otherwise H-covered Si(110), band of the bend of SiH bonded to three Si (6 modes per cell) at the reacting site before the step SiHCl3(g) → SiHCl2* + Cl* (at two bonded surface atoms (bare Si and bare Si)), 1.3 nm² cell by r2SCAN+rVV10 (remark: not checked against measurements; this method's intensities are noisy on Si and Ge, and weak ones by twofold or more) => IR band intensity per simulation cell (electric field along the surface normal) 3.5 km/mol
(101)-oriented alpha-cristobalite SiO2 with 4.9 Q3 Si-OH surface sites per nm², band of the bend of OH bonded to Si (the 2nd highest in wavenumber of 3 such; one mode per cell) at the reacting site after the step O-H* + Mo(NtBu)2(NMe2)2 → O-Mo(NtBu)2(NMe2)* + HNMe2, cell area 1.6 nm² by PBEsol (remark: not checked against measurements; the product may have lower forms) => IR band intensity per simulation cell (electric field along the surface normal) 90 km/mol